Calculated properties

formula  system  method  remark  result
a-SiO2 with a surface OH coverage of 4.1 per nm²  reaction O-H* + HfI4 → O-HfI3* + HI at a full inhibitor layer of butylphosphonic acid (bound by BuPO3H2 + OH* → PC4H10O3* + H2O; 3.4 per nm²), 1.45 nm² cell, gas at 10 Pa  transition-state theory on r²SCAN+rVV10  not checked against measurements; an unconfirmed saddle; one patch of a glass that a learned potential made; the separated products may be too high; the slab has a lower form; with estimated vibrations  log10(r_net / s⁻¹) per site at 150 °C, competing reactions neglected -19.2; log10(r_net / s⁻¹) per site at 250 °C, competing reactions neglected -13.1; log10(r_net / s⁻¹) per site at 350 °C, competing reactions neglected -9.5
amorphous Si3N4 film surface with NH2 and NH site densities of 4.3 and 4.3 nm⁻², respectively  reaction N-H* + SiH2I2 → N-SiH2I* + HI, 1.16 nm² cell, gas at 10 Pa  transition-state theory on r²SCAN+rVV10  this method missed its lab check on sticking probabilities; its edge-sharing tetrahedra may be unusually reactive; one patch of a glass that a learned potential made; the adsorbed by-product has given its proton to another atom; the adsorbed molecule has a nearly broken bond; the slab has a lower form  log10(r_net / s⁻¹) per site at 150 °C, competing reactions neglected 3.6; log10(r_net / s⁻¹) per site at 250 °C, competing reactions neglected 2.6; log10(r_net / s⁻¹) per site at 350 °C, competing reactions neglected 1.8; log10(r_net / s⁻¹) per site at 450 °C, competing reactions neglected 1.3
W (110), bare  reaction [C3H7O]* + HfCp(NMe2)3 → NMe2* + [C3H7O]Hf(C5H5)(NMe2)2 (HfCp(NMe2)3 = (cyclopentadienyl)tris(dimethylamido)hafnium) at a full inhibitor layer of isopropanol (bound by iPrOH → C3H7O* + ½ H2; 4.0 per nm²), 1.48 nm² cell, gas at 10 Pa  transition-state theory on rev-vdW-DF2//r²SCAN+rVV10  not checked against measurements; a structure isn't fully relaxed; an inhibitor lifts off the surface, over an unknown barrier; an upper limit; from a constrained structure, not a true saddle; the final products' energy is unknown; the true top may be higher; with estimated vibrations  log10(r_net / s⁻¹) per site at 150 °C, competing reactions neglected -28.4; log10(r_net / s⁻¹) per site at 250 °C, competing reactions neglected -24.3; log10(r_net / s⁻¹) per site at 350 °C, competing reactions neglected -21.5
a-HfO2 with a surface OH coverage of 6.7 per nm²  reaction RuCp2 → Ru(C5H5)* + C5H5* (RuCp2 = bis(cyclopentadienyl)ruthenium), 1.19 nm² cell, gas at 10 Pa  transition-state theory on HSE06-D3(BJ)//r²SCAN+rVV10  r2SCAN+rVV10 missed its lab check on sticking probabilities; a higher saddle may lie on the way; a lower path may exist; crowded by its periodic images; one patch of a glass that a learned potential made; the product can fall back, so it assumes a further step that takes 1 s; the saddle covers only part of the step; the saddle may be that of another motion; with estimated vibrations  log10(r_net / s⁻¹) per site at 150 °C, competing reactions neglected -24.3; log10(r_net / s⁻¹) per site at 250 °C, competing reactions neglected -21.1; log10(r_net / s⁻¹) per site at 350 °C, competing reactions neglected -19.9; log10(r_net / s⁻¹) per site at 450 °C, competing reactions neglected -19.0
TiN(111) fully covered by F atoms sitting where the next N layer would be  reaction F* + HfCl4 → Cl* + HfFCl3, 0.93 nm² cell, gas at 10 Pa  transition-state theory on r²SCAN+rVV10  this method missed its lab check on sticking probabilities  log10(r_net / s⁻¹) per site at 150 °C, competing reactions neglected -6.9; log10(r_net / s⁻¹) per site at 250 °C, competing reactions neglected -5.7; log10(r_net / s⁻¹) per site at 350 °C, competing reactions neglected -4.9; log10(r_net / s⁻¹) per site at 450 °C, competing reactions neglected -4.2
a-Al2O3 with a surface OH coverage of 7.2 per nm²  reaction O-H* + Hf(NMe2)4 → O-Hf(NMe2)3* + HNMe2 (Hf(NMe2)4 = tetrakis(dimethylamido)hafnium) at a full inhibitor layer of aniline (bound by aniline + OH* → C6H6N* + H2O; 4.5 per nm²), 1.11 nm² cell, gas at 10 Pa  transition-state theory on ωB97M-V//r²SCAN+rVV10  not checked against measurements; from a constrained structure, not a true saddle; one patch of a glass that a learned potential made; the final products' energy is unknown; the slab has a lower form; with estimated vibrations  log10(r_net / s⁻¹) per site at 150 °C, competing reactions neglected -113.2; log10(r_net / s⁻¹) per site at 250 °C, competing reactions neglected -92.6; log10(r_net / s⁻¹) per site at 350 °C, competing reactions neglected -78.6
bare Ru(0001)  reaction Hf(NMe2)4 → Hf(NMe2)3* + NMe2* (Hf(NMe2)4 = tetrakis(dimethylamido)hafnium) at a full inhibitor layer of methoxytrimethylsilane (bound by SiMe3(OMe) → SiC4H11O* + ½ H2; 2.5 per nm²), less one molecule per cell,, 1.57 nm² cell, gas at 10 Pa  transition-state theory on r²SCAN+rVV10  not checked against measurements; from a constrained structure, not a true saddle; the product can fall back, so it assumes a further step that takes 1 s; with estimated vibrations  log10(r_net / s⁻¹) per site at 150 °C, competing reactions neglected -3.7; log10(r_net / s⁻¹) per site at 250 °C, competing reactions neglected -5.6; log10(r_net / s⁻¹) per site at 350 °C, competing reactions neglected -7.9
Mo (110), bare  reaction Et2S → C4H9S* + H* (by C-H scission; Et2S = diethyl sulfide), 1.12 nm² cell, gas at 10 Pa  transition-state theory on rev-vdW-DF2//r²SCAN+rVV10  this method missed its lab check on sticking probabilities; assumes that the H is carried off  log10(r_net / s⁻¹) per site at 150 °C, competing reactions neglected 4.4; log10(r_net / s⁻¹) per site at 250 °C, competing reactions neglected 4.4; log10(r_net / s⁻¹) per site at 350 °C, competing reactions neglected 4.3; log10(r_net / s⁻¹) per site at 450 °C, competing reactions neglected 4.3
a-TiO2 with a surface OH coverage of 4.1 per nm²  reaction O-H* + Ru(EtCp)2 → O-Ru(EtCp)* + EtCpH (Ru(EtCp)2 = bis(ethylcyclopentadienyl)ruthenium) at a full inhibitor layer of aniline (bound by aniline + OH* → C6H6N* + H2O; 2.7 per nm²), less one molecule per cell,, 1.46 nm² cell, gas at 10 Pa  transition-state theory on r²SCAN+rVV10  not checked against measurements; an unconfirmed saddle; one patch of a glass that a learned potential made; the separated products may be too high; with estimated vibrations  log10(r_net / s⁻¹) per site at 150 °C, competing reactions neglected -11.2; log10(r_net / s⁻¹) per site at 250 °C, competing reactions neglected -9.1; log10(r_net / s⁻¹) per site at 350 °C, competing reactions neglected -7.7
Cu (111), bare  reaction HfCl4 → HfCl3* + Cl* at a full inhibitor layer of 2,2,6,6-tetramethyl-3,5-heptanedione (enol) (bound by Hthd → C11H19O2* + ½ H2; 1.3 per nm²), 1.48 nm² cell, gas at 10 Pa  transition-state theory on r²SCAN+rVV10  not checked against measurements; an unconfirmed saddle; includes a rearrangement of the surface; the inhibitors move aside, over an unknown barrier; with estimated vibrations  log10(r_net / s⁻¹) per site at 150 °C, competing reactions neglected 4.2; log10(r_net / s⁻¹) per site at 250 °C, competing reactions neglected 4.1; log10(r_net / s⁻¹) per site at 350 °C, competing reactions neglected 4.1